DFT results

A surface O atom (bonded to H and Zr, and to Si of the adsorbate; donating an H bond to I; 0.7 Å above the adsorbate-free surface's top heavy atom) beside reacted SiH2I2 (split into SiH2 (on O and Zr), I (on Zr) and I (with no bond to the surface)) on ZrO2(-111) (monoclinic, hydroxylated, bridging OH at 4.5 nm⁻²) (coverage 0.75 × 10¹⁴ cm⁻²) was studied in r2SCAN ΔSCF on r2SCAN+rVV10 geometries (remark: its lab check passed, but had no case like this; other products may be lower), where its oxygen 1s ionisation energy referred to the adsorbate-free surface's vacuum level after calibration against a single measured line equals 537.00 eV, its O 1s chemical shift referenced to the substrate's own O 1s line equals 2.34 eV, its initial-state O 1s chemical shift referenced to the substrate signal equals 1.20 eV and its screening component of the substrate-referenced oxygen 1s binding-energy shift equals 1.14 eV. A surface O atom (bonded to H and 2 Al, and to Zn of the adsorbate; donating 2 H bonds to O; level with the adsorbate-free surface's top heavy atom; one of 2 alike) beside intact adsorbed ZnCl2 on hydroxylated α-Al2O3 (0001) facet with bridge-bonded OH at a surface concentration of 15.3/nm² (coverage 0.73 × 10¹⁴ cm⁻²) was studied in HSE06 ΔSCF on r2SCAN+rVV10 geometries (remark: its lab check passed, but had no case like this), where its oxygen 1s ionisation energy referred to the adsorbate-free surface's vacuum level after calibration against a single measured line equals 535.93 eV and its O 1s chemical shift referenced to the substrate's own O 1s line equals 1.78 eV.